| Crystal | Symmetry | System | Method | Remark | Result |
|---|---|---|---|---|---|
| BiInO3 | Pna21 | +1% biaxial strain in the (010) plane | PET-OMat-S (machine-learned potential) | - | lowest optical phonon at the zone centre (negative if imaginary) 60.32 cm⁻¹ |
| w-BN | P63mc | - | non-SCC DFTB (tight binding) | - | lowest optical phonon at the zone centre (negative if imaginary) 461.6 cm⁻¹ |
| ordered HgS0.5Se0.25Te0.25 | No. 121 | - | MACE-MPA-0 (machine-learned potential) | - | lowest optical phonon at the zone centre (negative if imaginary) 17.39 cm⁻¹ |
| lutetium copper silicide (LuCuSi) | No. 194 | - | r2SCAN meta-GGA | - | lowest optical phonon at the zone centre (negative if imaginary) -31.34 cm⁻¹ |
| magnesium copper phosphide (Mg2Cu3P) | No. 166 | - | DFT (PBEsol) | - | lowest optical phonon at the zone centre (negative if imaginary) 108.0 cm⁻¹ |
| NaFeO6Cl | P312 | - | PBE0 | - | lowest optical phonon at the zone centre (negative if imaginary) 147.1 cm⁻¹ |
| D1a Ni4W | - | -2% strain applied along the [100] axis | CHGNet 0.3.0 (machine-learned potential) | - | lowest optical phonon at the zone centre (negative if imaginary) 115.8 cm⁻¹ |
| RuCu3Ni2 intermetallic | No. 156 | - | DFT (PBEsol) | - | lowest optical phonon at the zone centre (negative if imaginary) 60.35 cm⁻¹ |
| Al3BP3As | Pmm2 | +1.5% biaxial strain in the (001) plane | DFT (PBEsol) | - | lowest optical phonon at the zone centre (negative if imaginary) 90.76 cm⁻¹ |
| ordered In0.25Ga0.25Al0.5N | No. 12 | at 12 GPa | HSE06 hybrid DFT | - | lowest optical phonon at the zone centre (negative if imaginary) 164.7 cm⁻¹ |
| α-zinc pyrovanadate | - | - | r2SCAN meta-GGA | - | lowest optical phonon at the zone centre (negative if imaginary) 73.61 cm⁻¹; mean electronic relative permittivity 4.148; long-wavelength refractive index (mean over directions) 2.037 |
| δ-gallium(II) selenide | No. 186 | +2% strain applied along the [1-100] axis | r2SCAN+D3(BJ) | - | lowest optical phonon at the zone centre (negative if imaginary) 12.02 cm⁻¹ |
| LaCo2BGe | I4mm | - | MACE-MPA-0 (machine-learned potential) | - | lowest optical phonon at the zone centre (negative if imaginary) 106.0 cm⁻¹ |
| GaMnO8P2 | No. 5 | in the unit cell of AlGaP2O8 | HSE06 hybrid DFT | - | lowest optical phonon at the zone centre (negative if imaginary) 56.85 cm⁻¹ |
| TaIr intermetallic | No. 123 | - | AM05 | - | lowest optical phonon at the zone centre (negative if imaginary) 128.7 cm⁻¹ |
| AsAuSi | No. 160 | +3% strain along [11-20], no Poisson relaxation | r2SCAN meta-GGA | - | lowest optical phonon at the zone centre (negative if imaginary) 85.77 cm⁻¹; mean electronic relative permittivity 10.94; long-wavelength refractive index (mean over directions) 3.307 |
| ordered Cs0.5Rb0.5YO2 | No. 187 | in the unit cell of CsRbLa2O4 | DFT (PBEsol) | - | lowest optical phonon at the zone centre (negative if imaginary) 35.62 cm⁻¹; mean electronic relative permittivity 3.969; long-wavelength refractive index (mean over directions) 1.992; birefringence (extraordinary less ordinary index) -0.106 |
| ScPtGa | P63/mmc | - | r2SCAN meta-GGA | - | lowest optical phonon at the zone centre (negative if imaginary) 48.94 cm⁻¹ |
| barium lanthanum tantalum oxide (Ba2LaTaO6) | No. 148 | +0.8% strain applied along the [1-100] axis | MACE-MPA-0 (machine-learned potential) | doubtful: the cells may differ in a second way, such as a distortion that only some of them made, so their differences needn't come from the stated change | lowest optical phonon at the zone centre (negative if imaginary) 58.62 cm⁻¹ |
| Sn2Se3Te | P3m1 | - | HSE06+D3(BJ) | - | lowest optical phonon at the zone centre (negative if imaginary) 28.61 cm⁻¹ |
| Ge4O9Sr | No. 5 | - | HSE06 hybrid DFT | - | lowest optical phonon at the zone centre (negative if imaginary) 66.80 cm⁻¹ |
| Mo4CuGa intermetallic | No. 97 | - | PET-OMat-S (machine-learned potential) | - | lowest optical phonon at the zone centre (negative if imaginary) 90.91 cm⁻¹ |
| ordered Mg0.875Hg0.125O | No. 65 | - | r2SCAN meta-GGA | - | lowest optical phonon at the zone centre (negative if imaginary) 82.80 cm⁻¹; mean lattice thermal conductivity at 300 K 5.775 W/(m K); mean lattice thermal conductivity at 300 K with a single isotope of each element 5.866 W/(m K) |
| AuSn intermetallic | No. 11 | - | HSE06 hybrid DFT | - | lowest optical phonon at the zone centre (negative if imaginary) 41.16 cm⁻¹ |